Simulation summary

| compound | space group | system | functional | E_f [eV] |
|---|---|---|---|---|
| Mg2Ni2Ta2O9 | P-3c1 | neutral V_O, O-rich conditions | r²SCAN+U | 5.65 |